Calculated properties

With r²SCAN, we obtain for Gd3Y13O24 [P1] a n(Gd 5d) per atom summed over filled states of 1.2, an occupied Gd 5d band center relative to the valence band maximum of -2.00 eV, a n(Gd 4f) per atom summed over filled states of 7.1, an occupied Gd 4f band center relative to the valence band maximum of -1.73 eV, a n(Y 4d) per atom summed over filled states of 1.2 and an occupied Y 4d band center relative to the valence band maximum of -1.99 eV.

With r²SCAN, we obtain for Zn<sub>2</sub>PdCaSi [Imm2] a real part of the dielectric function at 633 nm of -10 and an imaginary part of the dielectric function at 633 nm of 14.

With r²SCAN, we obtain for GaIrCoV [F-43m] a magnetization M of 0.5 μB/atom.

With r2SCAN+rVV10 shifted to the HSE06 gap, we obtain for SnBiRbBr<sub>6</sub> [P312] a direct optical absorption onset E<sub>onset</sub> at 1 μm⁻¹ of 3.37 eV, a calculated excess of the optical onset over the energy gap of 0.23 eV, a direct optical absorption onset E<sub>onset</sub> at 10 μm⁻¹ of 4.30 eV, a coefficient of direct absorption for 589 nm light of 0.00 per μm and a limiting efficiency of a 0.5-micrometre-thick solar cell based on the direct absorption spectrum of 1.9 %.